With HSE06@PBE, we obtain for the (110) surface of Rb2SiF6 (rubidium fluosilicate) (Fm-3m, #225) (6.1 Å thick film) a theoretical VBM–CBM gap of 8.64 eV.
Calculations on the (110) Al1 Co1 Rh1 Ti1 surface (P4mm, #99) (6.4 Å thick film) with revPBE (remark: doubtful: it includes the strain energy of another functional's geometry) yield a specific surface energy of 1.67 J/m2.
Calculations on Bi incorporated on the W sublattice (Bi_W) in Mo1 O4 W1 (P-6m2, #187) (1/4 substitution) with PBE (remark: doubtful) yield a net magnetic moment of the simulation cell (spin only) of 0.000 μB and a max. atomic spin moment m_s of 0.000 μB.
Calculations on the (100) Cu2 Ni1 surface (Immm, #71) (3.7 Å thick film) with PBEsol (remark: doubtful) yield an electronic DOS in a window of about ±0.2 eV centered on the Fermi energy of 0.903 states/eV per atom.
With PET-OMat-S (machine-learned potential), we obtain for Hf substituting for V in GaVC2 (R3m) (1 in 7) a substitutional energy of -0.57 eV.
With LAK, we obtain for Hg incorporated on the Ga sublattice (Hg_Ga) in Al2 Ga1 N3 (Cmc21, #36) (1/4 substitution) (remark: doubtful) a net magnetic moment of the simulation cell (spin only) of 1 μB.
With r2SCAN, we obtain for the (100) Fe1 Ni1 surface (Pmmn, #59) (7.5 Å thick film) an electronic DOS in a window of about ±0.2 eV centered on the Fermi energy of 0.750 states/eV per atom, a near-E_F spin polarization of -67.89 % and a max. atomic spin moment m_s of 3.149 μB.
With PBEsol, we obtain for the (11-20) Ge2 Si1 Sn1 surface (P3m1, #156) (6.2 Å film with H-terminated surfaces) a valence band maximum below the vacuum level of 5.00 eV.
With r2SCAN+D3(BJ), we obtain for a 2D sheet of Bi1 Ir2 Nb1 S8 (Pmn21, #31) (2L) an average nearest-neighbor distance of 2.416 Å, a vertical distance between the top and bottom atoms of 8.966 Å and an average spacing between neighboring layers of 5.766 Å.
Calculations on Al1 B4 In1 N6 (Cm, #8) with PBEsol (remark: doubtful: it includes the strain energy of another functional's geometry) yield a ΔH_f of -1.09 eV per atom.
With RPBE+D3, we obtain for the (111) surface of LaB6 (Pm-3m) (11.9 Å film) (remark: doubtful: it includes the strain energy of another functional's geometry) a specific surface energy of 1.85 J/m2.
Calculations on hexagonal tungsten mononitride (P-6m2, #187) with WC yield an electronic DOS in a window of about ±0.4 eV centered on the Fermi energy of 0.508 states/eV per atom.